r2SCAN meta-GGA gives an O atom (bonded to 3 In and 1 Zn; 3.16 Å from the defect) at an O vacancy holding two H (charge 0; as two H on metals; the missing O was bonded to 1 In, 1 Ga and 1 Zn; nearest metals Ga at 1.7 Å, Zn at 1.8 Å, In at 2.7 Å, Zn at 2.8 Å and In at 3.5 Å) in amorphous InGaZnO4 with a low mass density of 5.24 g cm⁻³ (remark: not checked against measurements; a learned potential made the glass; with the core hole its sign may differ) an O 1s binding energy shift without final-state effects, relative to the O average in the defect-free film of -0.04 eV and an initial-state contribution to the O 1s binding energy shift, referenced to the same atom with no defect present of -0.03 eV.